Calculated properties

monoclinic LuTaO4 in P2/c, +0.8% [010] uniaxial strain by hybrid DFT (HSE06) → longest distance from Lu to its first shell of neighbours 3.023 Å, mean transverse strain -0.138 %
Ga3AlSbAs3 in P3m1 by DFT (PBEsol) → shear modulus (Hill average) 36.50 GPa, Young's modulus (Hill average) 92.00 GPa, elastic constant C11 116.1 GPa, elastic constant C12 43.27 GPa, elastic constant C13 29.62 GPa, elastic constant C33 138.7 GPa
TiRuIrPt in Pmmm by PBEsol+DMFT → largest lasting moment of a d shell in the paramagnet 0.168 μB, largest instantaneous moment of a d shell 1.562 μB, mass enhancement of the quasiparticles 1.127
orthorhombic Ca2SnO4 in Imma by PET-OMat-S (machine-learned potential) → mean lattice thermal conductivity at 300 K 10.39 W/(m K), mean lattice thermal conductivity at 300 K with a single isotope of each element 10.54 W/(m K)
tetragonal LaRu2SiAs in I4mm, under 2 GPa pressure by DFT (PBEsol) → volume 17.4 Å³/atom
rhombohedral Li5H4F in R-3m by DFT (r2SCAN) → lowest optical phonon at the zone centre (negative if imaginary) 140.5 cm⁻¹, mean electronic relative permittivity 3.298, long-wavelength refractive index (mean over directions) 1.816, birefringence (extraordinary less ordinary index) -0.068
Ba3InN3 in P63/m by PET-OMat-S+D3(BJ) (machine-learned potential) → formation energy -0.46 eV/atom
orthorhombic Mg4SnS3Se2 in Imm2 by hybrid DFT (HSE06) → volume 20.2 Å³/atom
tetragonal Hf2Ag in I4/mmm by BEEF-vdW → volume 20.9 Å³/atom
trigonal Al3P2As in P3m1 by DFT (PBEsol) → transverse speed of sound in a polycrystal 3.926 km/s, elastic Debye temperature 470.0 K
Hf2NSe in R3m by DFT (PBEsol) → density 12.47 g/cm³, mean distance to the nearest neighbour 2.372 Å, lattice constant a 3.325 Å, lattice constant c 18.78 Å, mean distance from the N site to its 6 nearest neighbours 2.259 Å
tetragonal KNa2VO4 in I-42m by LDA+U → theoretical band gap 3.99 eV
tetragonal Mo2Si in I4/mcm by vdW-DF3-opt1 → formation energy -0.29 eV/atom
tetragonal Ba2SrInC in P4/mmm, same cell size and shape as Ba2SrInO by DFT (LDA) → theoretical band gap 0.00 eV
trigonal ZnSnTeO6 in P312 by MACE-MPA-0 (machine-learned potential) → lowest optical phonon at the zone centre (negative if imaginary) 99.87 cm⁻¹
Sc5Co4Ni in P4/mmm, +0.8% uniaxial strain along [100] by HISS → magnetic moment 0.17 μB/atom
rhombohedral RaIn2H6 in R3m by DFT (PBEsol) (remark: without LO-TO splitting) → highest zone-center phonon 1627 cm-1
YScIn2N4 in C2/m by DFT (PBEsol) → theoretical smallest direct gap 1.977 eV
cubic LaYGaAl in F-43m by hybrid DFT (HSE06) → theoretical band gap 0.00 eV
orthorhombic Tb2MnCo3Si4 in C222 by DFT (PBEsol) → volume 14.3 Å³/atom
tetragonal Sc4RhPd3 in P4/mmm by vdW-DF3-opt1 → volume 17.2 Å³/atom
EuSrSb2As2 in Pm by hybrid DFT (HSE06) → magnetic moment 1.13 μB/atom
orthorhombic BaO4IBr in Aea2 by DFT (r2SCAN) → mean electronic relative permittivity 3.471, long-wavelength refractive index (mean over directions) 1.863
tetragonal AgCu5 in P4/mmm, under 5 GPa pressure by hybrid DFT (HSE06) → lowest optical phonon at the zone centre (negative if imaginary) 78.77 cm⁻¹